Computed values

We ran MACE-MPA-0 (machine-learned potential) on Ni₄O₈SiSn (F4̄3m) and found that its shear modulus (Hill average) is 71.29 GPa, its Young's modulus (Hill average) is 189.1 GPa, its highest zone-centre vibration of the computed cell is 734.6 cm⁻¹, its energy of mixing from Ni2SiO4 and Ni2SnO4 in the Fd-3m structure is 25.32 meV/atom, its Poisson's ratio (Hill average) is 0.326 and its longitudinal speed of sound in a polycrystal is 6.971 km/s.